Calculated properties

Q: What does HISS give for a regular Si–Si bond near the relaxed Si0.5Ge0.5(001)/SiO2 interface (0.7 Å into the Si0.5Ge0.5 from interface 2, at a site bonded to 1 Ge + 1 O + 2 Si) (remark: one site in one model; shallow levels aren't counted)?
A: The charge state stable throughout the band gap of Si0.5Ge0.5 is 0.00 e.

Task: estimate the HISS result for P on Ge's site near the interface of pseudomorphic Si0.5Ge0.5 on Si(001) (3.5 Å into the Si0.5Ge0.5 from interface 1) (remark: one site in one model; shallow levels aren't counted).
Answer: charge state stable throughout the band gap of Si0.5Ge0.5 1 e